DFT results

When orthorhombic Sc₂InN₃ (Pmmm, No. 47) is calculated with DFT-PBEsol, the elastic-constant Debye temperature T_D is 689.1 K.

We ran rVV10 on rhombohedral ordered BaGa₀.₅Al₀.₅ (R3m, No. 160) and found that its lattice parameter a is 4.496 Å, its unit-cell edge length c is 27.09 Å, its ρ_calc is 3.902 g/cm^3 and its mean NN distance is 3.082 Å.